DFT results

Within DFT-r2SCAN, Ba₂Au₆GeSi (C2/m, No. 12) is found to have an unscreened Drude plasma frequency ħω_p of 4.43 eV, a lowest plasmon frequency of 10.69 eV, a plasmonic quality factor −ε_1/ε_2 at 633 nm of 0.43, a solar absorptance of an opaque sample of 38 %, a daylight transmittance of a 10 nm film of 33 % and a spectral extent of optical hyperbolicity of 0.00 eV.